formula  symmetry  case  functional  remark  result
α-quartz SiO2  P3221  As–vacancy complex (AsSi–VO), ground-state configuration in each charge state  HSEsol  the supercell may bias an open shell's anisotropy; not checked against measurements  lowest principal elastic dipole moment at charge 0 (positive sign: defect expands the lattice) -2.6 eV; intermediate principal elastic dipole component, charge 0 (sign convention: positive = expansive) -1.9 eV; highest principal component of the elastic dipole tensor, P_max (charge state 0, positive for expansion of the host) 2.6 eV
HfSiO4  I41/amd  C interstitial defect (C_i), in the lowest-energy configuration along its migration path  DFT (r2SCAN)  a rival form or path lies close; not checked against measurements  P_min (q = -2, E_F at VBM), lowest principal value of the elastic dipole tensor P_ij (P > 0 for expansion) 10.7 eV; intermediate principal value of the elastic dipole tensor (positive = expansive) for charge state -2, Fermi level at the VBM 15.3 eV; P_max(q = -2, E_F = E_VBM), largest eigenvalue of the elastic dipole tensor (positive = expansion) 22.7 eV
HfZrO4  Pc  Al–H complex (Al_Hf–H_i), chemically ordered alloy, most stable configuration at every charge state  DFT (r2SCAN)  not checked against measurements  P_min (q = -2, E_F at VBM), lowest principal value of the elastic dipole tensor P_ij (P > 0 for expansion) -2.9 eV; intermediate principal value of the elastic dipole tensor (positive = expansive) for charge state -2, Fermi level at the VBM -0.7 eV; P_max(q = -2, E_F = E_VBM), largest eigenvalue of the elastic dipole tensor (positive = expansion) 10.8 eV
cubic BAs  -  Co-for-B substitution (CoB), ground-state configuration in each charge state  hybrid DFT (HSE06)  not checked against measurements  lowest principal elastic dipole moment at charge 0 (positive sign: defect expands the lattice) 4.9 eV; intermediate principal elastic dipole component, charge 0 (sign convention: positive = expansive) 13.7 eV; highest principal component of the elastic dipole tensor, P_max (charge state 0, positive for expansion of the host) 13.7 eV
monoclinic HfO2  -  Mo-for-Hf substitution (MoHf), ground-state configuration in each charge state  DFT (r2SCAN)  the supercell may bias an open shell's anisotropy; not checked against measurements  P_min (q = +1, E_F at VBM), lowest principal value of the elastic dipole tensor P_ij (P > 0 for expansion) -9.5 eV; intermediate principal value of the elastic dipole tensor (positive = expansive) for charge state +1, Fermi level at the VBM -4.8 eV; P_max(q = +1, E_F = E_VBM), largest eigenvalue of the elastic dipole tensor (positive = expansion) -3.0 eV
beta-Si3N4  -  B–C complex (BSi–CN), ground-state configuration in each charge state  DFT (r2SCAN)  the supercell may bias an open shell's anisotropy; not checked against measurements  P_min (q = -1, E_F at VBM), lowest principal value of the elastic dipole tensor P_ij (P > 0 for expansion) -9.5 eV; intermediate principal value of the elastic dipole tensor (positive = expansive) for charge state -1, Fermi level at the VBM -2.9 eV; P_max(q = -1, E_F = E_VBM), largest eigenvalue of the elastic dipole tensor (positive = expansion) -1.8 eV
α-Al2O3  -  F-for-O substitution (FO), ground-state configuration in each charge state  DFT (r2SCAN)  not checked against measurements  P_min (q = +1, E_F at VBM), lowest principal value of the elastic dipole tensor P_ij (P > 0 for expansion) -2.0 eV; intermediate principal value of the elastic dipole tensor (positive = expansive) for charge state +1, Fermi level at the VBM 1.3 eV; P_max(q = +1, E_F = E_VBM), largest eigenvalue of the elastic dipole tensor (positive = expansion) 8.3 eV
AlN  -  Ca interstitial defect (Ca_i), in the lowest-energy configuration along its migration path  DFT (PBEsol)  not checked against measurements  P_min (q = +2, E_F at VBM), lowest principal value of the elastic dipole tensor P_ij (P > 0 for expansion) 15.1 eV; intermediate principal value of the elastic dipole tensor (positive = expansive) for charge state +2, Fermi level at the VBM 16.6 eV; P_max(q = +2, E_F = E_VBM), largest eigenvalue of the elastic dipole tensor (positive = expansion) 38.5 eV
Ge  -  C interstitial defect (C_i), ground-state configuration in each charge state  hybrid DFT (HSE06)  -  P_min (q = +1, E_F at VBM), lowest principal value of the elastic dipole tensor P_ij (P > 0 for expansion) -2.4 eV; intermediate principal value of the elastic dipole tensor (positive = expansive) for charge state +1, Fermi level at the VBM 7.4 eV; P_max(q = +1, E_F = E_VBM), largest eigenvalue of the elastic dipole tensor (positive = expansion) 14.5 eV
bixbyite In2O3  Ia-3  Re on In's site, in its lowest form at each charge  hybrid DFT (HSE06)  the supercell may bias an open shell's anisotropy; not checked against measurements  P_min (q = +1, E_F at VBM), lowest principal value of the elastic dipole tensor P_ij (P > 0 for expansion) -4.5 eV; intermediate principal value of the elastic dipole tensor (positive = expansive) for charge state +1, Fermi level at the VBM -4.5 eV; P_max(q = +1, E_F = E_VBM), largest eigenvalue of the elastic dipole tensor (positive = expansion) -4.2 eV
4H-SiC  P63mc  interstitial H next to interstitial H, in its lowest form at each charge  DFT (r2SCAN)  not checked against measurements  lowest principal elastic dipole moment at charge 0 (positive sign: defect expands the lattice) 5.4 eV; intermediate principal elastic dipole component, charge 0 (sign convention: positive = expansive) 7.1 eV; highest principal component of the elastic dipole tensor, P_max (charge state 0, positive for expansion of the host) 7.1 eV
W  -  Ge–vacancy complex (GeW–VW), in the lowest-energy configuration along its migration path  DFT (PBEsol)  this method missed its lab check  algebraically smallest eigenvalue of P_ij, the elastic dipole tensor (positive if the crystal expands) -15.6 eV; P_2, elastic dipole tensor eigenvalue with P_1 ≤ P_2 ≤ P_3 (positive for expansion) -12.3 eV; largest eigenvalue of the defect force-dipole tensor (positive when the defect expands the lattice) -12.3 eV